Computed values

crystal  symmetry  case  functional  remark  result  experimental value
MgZnGe  F$\bar{4}$3m, cubic  -  DFT-r2SCAN  -  shear modulus G 32 GPa; elastic modulus 82 GPa  -
Zr$_2$CN  R$\bar{3}$m, rhombohedral  (01$\bar{1}$8)-oriented surface  RPBE  -  DFT-RPBE adsorption energy E$_{ads}$ of H -0.12 eV; OH adsorption energy (RPBE) -1.10 eV; ΔE_H* − ΔE_OH* from RPBE 0.98 eV  -
Na$_3$Sr$_9$Rh$_2$  P$\bar{3}$m1, trigonal  -  DFT-r2SCAN  -  mean E$_{vac}$ for a set of vacancies 1.17 eV  -
Cu$_{16}$Al$_{15}$SbSe$_{16}$S$_{16}$  C2, monoclinic  (100)-oriented surface  DFT-r2SCAN  perhaps lowered by a distortion  surface formation energy 1.09 J/m²  -
BiSbS$_3$  Pnma, orthorhombic  -  G0W0 with spin-orbit coupling  -  computed band gap 1.66 eV  -
BeAlB  F$\bar{4}$3m, cubic  (111)-oriented surface  BEEF-vdW, on RPBE's structures  -  ΔE$_{ads}$ of H* (DFT, BEEF-vdW) -0.47 eV; adsorption energy ΔE$_{ads}$ of CO calculated with the BEEF-vdW functional -0.95 eV; BEEF-vdW adsorption energy of H relative to that of CO 0.48 eV  -
K$_3$Al$_2$As$_3$  P2$_1$/m, monoclinic  -  DFT-HSE06  -  computed min. direct gap 2.01 eV; bandgap calculated with spin–orbit coupling (SOC) 2.01 eV  -
TeSe  P1, triclinic  arsenic interstitial  the study of a defect (r²SCAN+rVV10, against HSE06's band edges)  -  E$_{form}$ (mid-gap Fermi level, growth conditions favoring the defect) 1.66 eV; formation energy of the interstitial with the Fermi level at midgap, referenced to the pure element 1.33 eV  -
barium metatantalate (BaTa$_2$O$_6$)  Pbam, orthorhombic  -  HSEsol  -  computed min. direct gap 5.06 eV; bandgap calculated with spin–orbit coupling (SOC) 4.41 eV; ρ 8.13 g cm⁻³; energy relative to competing phases -38 meV per atom  BaTa2O6 (hexagonal, P6/mmm): density 7.65 g/cm³ (experimental density); BaTa2O6 (orthorhombic): band gap 4.1 eV; BaTa2O6 (tetragonal, P4/mbm): band gap 3.8 eV
h-barium metatitanate  -  -  DD-r²SCANH with spin-orbit coupling  -  difference between the lowest direct and fundamental band gaps (E$_{dir}$ − E$_g$) in DD-r2SCANH 0.00 eV  -
WSi$_{15}$C$_{16}$  I$\bar{4}$3m, cubic  -  r²SCANh  -  net magnetization 0.00 μB per atom  -
Zr4Sn2CN  Pmma  (001) surface  DFT-r2SCAN  -  surface formation energy 1.49 J/m²  -